Computed values

Formula	Space group	System	Theory	Remark	Result
C<sub>6</sub>H<sub>8</sub>N<sub>3</sub>S<sub>5</sub>Re	P-1, No. 2	-	rVV10	without LO-TO splitting	highest-frequency Γ mode without LO–TO splitting 3409 cm⁻¹
Ba2HfNbO6	Fm-3m	+1% biaxial strain in the (111) plane	HSE06	-	calculated E<sub>g</sub> 0.0 eV
Ta<sub>3</sub>RhFe<sub>2</sub>Al<sub>3</sub>	P-62m, No. 189	at the lattice parameters of Hf<sub>3</sub>RhFe<sub>2</sub>Al<sub>3</sub>	r2SCAN+rVV10	-	near-Fermi-level density of states (DOS, window half-width ≈ 0.2 eV) 0.565 states/eV per atom; electron spin polarization in an energy window around E<sub>F</sub> -2.32 %; largest on-site spin moment 1.701 Bohr magnetons
Ti<sub>3</sub>SnO<sub>8</sub>	P2, No. 3	under uniaxial strain of +1.5% in the [100] direction, other dimensions fixed	r2SCAN	-	electron effective mass m* 1.58 mₑ